CuGaLa (#194); DFT (r2SCAN); reflectance at 450 nm 41 %; reflectance at 550 nm 40 %; reflectance at 633 nm 53 %; reflectance at 650 nm 57 %
Sc3Pd2Al3Si (P-62m); DFT (r2SCAN); reflectance at 450 nm 53 %; reflectance at 550 nm 56 %; reflectance at 633 nm 59 %; reflectance at 650 nm 59 %
MoPtRhW (#47); DFT (r2SCAN); reflectance at 450 nm 61 %; reflectance at 550 nm 63 %; reflectance at 633 nm 63 %; reflectance at 650 nm 63 %
Sr2AlO4 (I4/mmm); DFT (r2SCAN); reflectance at 450 nm 4 %; reflectance at 550 nm 16 %; reflectance at 633 nm 19 %; reflectance at 650 nm 24 %
B5MgRh6 (#12); DFT (r2SCAN); reflectance at 450 nm 45 %; reflectance at 550 nm 47 %; reflectance at 633 nm 47 %; reflectance at 650 nm 47 %
TaTi2W6 (#12); DFT (r2SCAN); reflectance at 450 nm 53 %; reflectance at 550 nm 55 %; reflectance at 633 nm 58 %; reflectance at 650 nm 59 %
Ho2Sb5 (#11); r2SCAN+rVV10; reflectance at 450 nm 54 %; reflectance at 550 nm 54 %; reflectance at 633 nm 55 %; reflectance at 650 nm 54 %
ZnSc5S8 (F-43m); DFT (r2SCAN); reflectance at 450 nm 26 %; reflectance at 550 nm 20 %; reflectance at 633 nm 17 %; reflectance at 650 nm 17 %
C18H16IS8 (#2); r2SCAN+rVV10; reflectance at 450 nm 18 %; reflectance at 550 nm 17 %; reflectance at 633 nm 15 %; reflectance at 650 nm 15 %
Y4InCBi (Cmcm); DFT (r2SCAN); reflectance at 450 nm 39 %; reflectance at 550 nm 39 %; reflectance at 633 nm 45 %; reflectance at 650 nm 45 %
SrYAu2Ga4 (Amm2); DFT (r2SCAN); reflectance at 450 nm 57 %; reflectance at 550 nm 55 %; reflectance at 633 nm 57 %; reflectance at 650 nm 58 %
PSZr (#129); DFT (r2SCAN); reflectance at 450 nm 38 %; reflectance at 550 nm 40 %; reflectance at 633 nm 43 %; reflectance at 650 nm 44 %